DFT results

r2SCAN+rVV10 predicts that a freestanding Hf0.5Zr0.5O2 membrane with (001) faces and 7 cation layers, derived from the polar oIII polymorph (Pca2_1) (c-axis bulk polarization, alternating hafnium and zirconium planes, uncovered surfaces, face polarity assigned as cut) (remark: not checked against measurements; the film left that phase as it relaxed, and what it became depends on the search; the k-mesh can miss a band edge) has an ionisation energy (polarization's positive face) of 7.45 eV, an ionisation energy (polarization's negative face) of 7.35 eV, an electron affinity (polarization's positive face) of 3.31 eV, an electron affinity (polarization's negative face) of 3.22 eV and a computed band gap (counting any surface states) of 4.14 eV. r2SCAN+rVV10 gives an unsupported 4-cation-layer HfO2 (100) slab cleaved from the centrosymmetric orthorhombic Pbcn phase (indices based on a 4.9 × 5.7 × 5.2 Å unit cell, bare surfaces) (remark: not checked against measurements; the k-mesh can miss a band edge) an ionisation energy (mean of both faces) of 7.70 eV, an electron affinity (mean of both faces) of 3.24 eV and a computed band gap (counting any surface states) of 4.46 eV. r2SCAN+rVV10 predicts that a slab model of the antipolar orthorhombic Pbca ZrO2 (010) surface (free-standing, 2 cation layers) (indices based on a 10.1 × 5.3 × 5.1 Å unit cell, bare surfaces) (remark: not checked against measurements; the film left that phase as it relaxed, and what it became depends on the search; the k-mesh can miss a band edge) has an ionisation energy (mean of both faces) of 8.19 eV, an electron affinity (mean of both faces) of 4.01 eV and a computed band gap (counting any surface states) of 4.18 eV.